| compound | symmetry | case | method | remark | specific surface energy [J/m2] |
|---|---|---|---|---|---|
| monoclinic SnAg₂CaO₄(223̄) surface | C2/c | - | r2SCAN+rVV10 | - | 1.07 |
| rhombohedral AuYS₂(011̄5) surface | R3̄m | - | r²SCAN | - | 0.51 |
| orthorhombic MoTa₆TiP₈(001) surface | Cmm2 | - | GGA-PBEsol | - | 2.33 |
| orthorhombic AlCa₃P₃(001) surface | Pnma | - | r²SCAN | - | 0.69 |
| orthorhombic Ga₂Ni₃Si₄(010) surface | Immm | no spin | r²SCAN | - | 1.45 |
| orthorhombic TiThN₂(012) surface | Pnma | - | r²SCAN | - | 1.81 |
| rhombohedral Y₃As₅O₁₂(101̄0) surface | R3 | - | r²SCAN | - | 0.69 |
| hexagonal NbCsTe₂(0001) surface | P6₃/mmc | - | r²SCAN | may be polar | 0.78 |
| Ca7Ta16TeO48 | I-42m | (110) surface | r²SCAN | may be polar | 1.30 |
| PtCuZn2 | Fm-3m | (211) surface | r2SCAN+rVV10 | - | 1.73 |
| Y6C5 | P-3m1 | (0001) surface | r2SCAN+rVV10 | - | 0.86 |
| hexagonal Mo₂N₃(0001) surface | P6₃/mmc | - | r2SCAN+rVV10 | - | 1.50 |
| triclinic ordered Ge₀.₇₅Si₁.₂₅B₅(110) surface | P1 | - | r²SCAN | may be polar | 2.32 |
| Ni2GaSi3 | P-4m2 | (100) surface, no spin | r²SCAN | - | 1.47 |
| triclinic MoNb₁₁Ga₃MnO₃₆(001) surface | P1 | - | r²SCAN | - | 0.56 |
| LaAl(CN2)3 | R3c | (10-11) surface | r²SCAN | - | 0.55 |
| orthorhombic ReVN₃(061) surface | Cmcm | - | r²SCAN | - | 1.53 |
| rhombohedral VTiO₃(112̄3) surface | R3c | - | r2SCAN+U | - | 1.57 |
| Sc2WAl3 | P4332 | (221) surface | r²SCAN | - | 1.69 |
| cubic Ru₇Zr₄As₆(110) surface | Im3̄m | - | r²SCAN | - | 1.83 |
| trigonal Ti₂AlS₆(0001) surface | P3̄1m | - | vdW-DF3-opt2 | - | 0.23 |
| hexagonal W₂Ti₃Si₃O(0001) surface | P6₃/mcm | - | r²SCAN | - | 2.27 |
| MgZnBeTe3 | P1 | (101) surface | r²SCAN | may be polar | 0.46 |
| LiTiSiO4 | P4122 | (110) surface | r²SCAN | - | 1.21 |
| monoclinic AlLuSr₂Li₄SiN₆(010) surface | Cm | - | r²SCAN | - | 1.04 |
| tetragonal Bi₄Pb₃Pt₃(113) surface | P4/m | - | r²SCAN | - | 0.47 |
| Ta2Co3Rh3 | Im-3m | (211) surface | r²SCAN | - | 2.73 |
| cubic discandium carbide (Sc₂C) | Fd3̄m | (311) facet | r²SCAN | - | 1.65 |
| trigonal Ta₃IrLa₂O₁₂(31̄2̄1) surface | P3̄1m | - | r²SCAN | may be polar | 1.19 |
| HfNbBC | Cmcm | (111) surface | r²SCAN | - | 2.32 |
| half-Heusler NiZrGe(210) surface | - | no spin | r2SCAN+rVV10 | - | 2.61 |
| tetragonal Ir₂CaSiAs(112) surface | P4/nmm | - | r²SCAN | - | 1.03 |